Computed values

Within r²SCAN+D3, CuNCl [P3m1] is found to have a net magnetic moment of 0.0 μB/atom.

Li₂Mn₃O₄ [R3̄m] was studied in r²SCAN, where its net magnetic moment equals 0.0 μB/atom.

Th2Co12Ni5 [R-3m] was studied in r²SCAN, where its net magnetic moment equals 1.1 μB/atom.

Within r²SCAN+U, CdMnOF₂ [Cmcm] is found to have a net magnetic moment of 0.0 μB/atom.

Rb₂La₄O₇ [R3m] was studied in r²SCAN, where its net magnetic moment equals 0.0 μB/atom.

Within HSE06, SrMgCu2P2 [P63/mmc] is found to have a net magnetic moment of 0.0 μB/atom.

CrMnAs [P4/nmm] was studied in r²SCAN+rVV10, where its net magnetic moment equals 0.0 μB/atom.

Within GGA-PBE, B2 PdBe [Pm-3m] is found to have a net magnetic moment of 0.0 μB/atom.

Rb₂Pd [Fm3̄m] was studied in GGA-PBE, where its net magnetic moment equals 0.0 μB/atom.

Within r²SCAN0, LiBeF₃ [Pbca] is found to have a net magnetic moment of 0.0 μB/atom.

NaEuYF₆ [P3] was studied in r²SCAN (remark: the magnetic order is undecided), where its net magnetic moment equals 0.8 μB/atom.

Within r²SCAN+U, LiCoP₃O₉ [P2₁] (remark: the magnetic order is undecided) is found to have a net magnetic moment of 0.2 μB/atom.

Within r²SCAN+rVV10, Li₃PS₄ [P4̄3m] is found to have a net magnetic moment of 0.0 μB/atom.

Within r²SCAN, C15 TiFe₂ is found to have a net magnetic moment of 1.1 μB/atom.

CsSn₂Br₄Cl [I4/mcm] was studied in r²SCAN+rVV10, where its net magnetic moment equals 0.0 μB/atom.

Zn2FeO3 [Cmc21] was studied in r²SCAN+U, where its net magnetic moment equals 0.0 μB/atom.

Within r²SCAN+rVV10, K₃SeS₂ [P31m] is found to have a net magnetic moment of 0.0 μB/atom.

GdLuCu2Se4 [P2/m] was studied in r²SCAN+rVV10, where its net magnetic moment equals 0.0 μB/atom.

cubic KCaCl₃ was studied in r²SCAN+rVV10, where its net magnetic moment equals 0.0 μB/atom.

Within r²SCAN, Cs2CuAlF6 [R-3m] is found to have a net magnetic moment of 0.0 μB/atom.

RbBe₂Cl₅ [P31m] was studied in GGA-PBE, where its net magnetic moment equals 0.0 μB/atom.

Within HSEsol, Cu₄TiSe₄ [P4̄3m] is found to have a net magnetic moment of 0.0 μB/atom.

Within r²SCAN, Na2FeIO6 [R3] is found to have a net magnetic moment of 0.0 μB/atom.

KCoVSiO₆ [C2] was studied in r²SCAN+U (remark: the magnetic order is undecided), where its net magnetic moment equals 0.3 μB/atom.

La2Ir3PtSi4 [P-4m2] was studied in GGA-PBE, where its net magnetic moment equals 0.0 μB/atom.

SbTeCl [P3m1] was studied in r²SCAN, where its net magnetic moment equals 0.0 μB/atom.

Within GGA-PBE, LiClO₄ [F4̄3m] is found to have a net magnetic moment of 0.0 μB/atom.

Within r²SCAN, TaGeAs [I4mm] is found to have a net magnetic moment of 0.0 μB/atom.

Within HSE06, Fe₂O(PO₄) [C2/c] is found to have a net magnetic moment of 0.0 μB/atom.

NaCuZrTe₃ [Pnma] was studied in r²SCAN+rVV10, where its net magnetic moment equals 0.0 μB/atom.

Within r²SCAN, Nb₃As₇ [Im3̄m] is found to have a net magnetic moment of 0.1 μB/atom.

FeSbO₄ [Cmmm] was studied in r²SCAN+U, where its net magnetic moment equals 0.0 μB/atom.